Calculated properties

crystal & space group & system & method & specific surface energy [J/m^2] \\
\hline
(110) AgCuNiSn surface & F$\bar{4}$3m & 4.4 Å thick layer & MACE-MPA-0 (machine-learned potential) & 0.77 \\